compound	symmetry	system	method	remark	result
corundum (Al₂O₃)	-	Hf–H complex (Hf(Al)–Hᵢ), charge +1, spin 1/2, about C1 symmetry, nucleus: Al with 6 O at 1.84 to 2.01 Å, 3.49 Å from the atom with the most spin	r2SCAN on HSE06 geometries	this charge is never the stable one	²⁷Al nuclear quadrupole coupling constant (NQCC) 2.80 MHz; ∫(ρ↑ − ρ↓) dV over the atom's Voronoi cell 0.004 electrons
the reactant complex of the gas-phase ligand exchange MoH2Cl2 + AlH3 → MoH3Cl + AlH2Cl	-	triplet	r2SCAN-D4//ωB97X-D3(BJ)	not checked against measurements	ΔH(298 K) relative to separated reactants -145.2 kJ/mol
O-doped SiGe (F-43m, 7.3×10²⁰ cm⁻³, 3.12% of Ge sites substituted)	-	ordered alloy, periodic array of neutral dopants, at the undoped r2SCAN lattice, site symmetry mm2, no spin-orbit coupling	TASK on r2SCAN geometries	not checked against measurements	L-valley offset from the conduction band edge in the undoped material 0.541 eV; doping-induced shift of the L valley relative to the conduction band edge 0.083 eV
adsorbed-state dissociation Al(N(CH₃)₂)Cl₂* → AlCl₂* + N(CH₃)₂* on RuAl(110) terminated by both Al and Ru	-	-	optB88-vdW//rev-vdW-DF2	the same calculation in rev-vdW-DF2 missed its lab check	activation energy from the adsorbed reactant 0.59 eV; TS energy vs. gas-phase reactant -2.01 eV
reaction chd* → cyclo[CH₂CHCHCHCHCH]* + H* on Rh(111) precovered with 3.0 CH₂CHCH₂ per nm²	-	1.01 nm² cell, chd: 1,3-cyclohexadiene	harmonic transition-state theory on RPBE//rev-vdW-DF2	the barrier may be too high, as the path starts above the reactants' lowest state; the layer rearranges into a higher form than its reference, and a lower one may exist; any barrier to entering the layer is left out; may be too fast, as any rise to the separated fragments isn't counted	decadic logarithm of the reactive sticking coefficient at 300 °C in the absence of blocking by the layer -21.7
IrF₆* → IrF₅* + F* on Ir(211) precovered with 3.7 B/nm²	-	1.09 nm² cell	rev-vdW-DF2	this method missed its lab check on clean surfaces' barriers; the clean surface was searched harder than the layer; the clean surface's value is doubtful; further bonds break past the saddle	TS energy shift, covered minus clean surface, gas-referenced -1.20 eV
MgAl₂O₄ spinel	Fd-3m	Bi substitutional on Mg (Bi(Mg)), with the pure elements as reservoirs	HSE06	not checked against measurements	E_f(q = -1, EF = E_VBM) 15.34 eV
bare Ru(0001)	-	band of the antisymmetric deformation of CH3 bonded to three Ru (2 modes per cell) at the reacting site after the step OMe* → O* + CH3* (earlier: OMe is adsorbed alone), 1.0 nm² cell	PBEsol	not checked against measurements; the product may have lower forms	IR band intensity per simulation cell (electric field along the surface normal) 0.0 km/mol
hexagonal VSi₂	P6₂22	B substituting for V in an off-center position	RPBE	not checked against measurements; only metastable, as the same atoms are lower as a pair	formation energy relative to the most stable B site in the extreme Si-rich limit, where a native defect has zero formation energy 0.80 eV
h-BN	-	B–N complex (B(N)–N(B)), at the measured lattice, charge +1, spin 1/2, about Cs symmetry, nucleus: N with 3 B at 1.44 to 1.50 Å, 2.65 Å from the atom with the most spin	HSE06	-	¹⁴N A-tensor eigenvalue of smallest magnitude -0.20 MHz; ¹⁴N principal hyperfine coupling constant (middle by magnitude) -0.52 MHz; ¹⁴N hyperfine A-tensor eigenvalue with the largest absolute value 7.28 MHz; core spin-polarisation contribution to the ¹⁴N Fermi contact term -2.65 MHz
cubic CaF₂	Fm-3m	La–vacancy complex (La(Ca)–V(Ca)), in its lowest form at each charge	r2SCAN	not checked against measurements	Ω_rel at q = 0 14.9 Å^3
metathesis reaction NbHF₄ + SiH₄ → NbH₂F₃ + SiH₃F in the gas phase	-	-	transition-state theory with Eckart tunneling on ωB97M-V//ωB97X-D3(BJ)	not checked against measurements	log10 of the bimolecular rate constant in cm³/(molecule·s) at 100 °C (high-pressure limit) -24.0; log10 of the bimolecular rate constant in cm³/(molecule·s) at 200 °C (high-pressure limit) -21.7; log10 of the bimolecular rate constant in cm³/(molecule·s) at 300 °C (high-pressure limit) -20.2; log10 of the bimolecular rate constant in cm³/(molecule·s) at 400 °C (high-pressure limit) -19.1